Compound & System & Method & Remark & Zinc-67 quadrupolar coupling C_Q [MHz] \\
\hline
amorphous InGaZnO4 of low density (5.24 g/cm³) & Zn atom (bonded to 4 O; 2.96 Å from the defect) at an O vacancy (charge +2; the missing O was bonded to 1 In, 1 Ga and 1 Zn; nearest metals In at 2.2 Å, Zn at 2.7 Å, Ga at 2.8 Å, Zn at 3.0 Å and Zn at 3.2 Å) & LAK on r2SCAN geometries & such values missed their lab check; a learned potential made the glass & -18.0 \\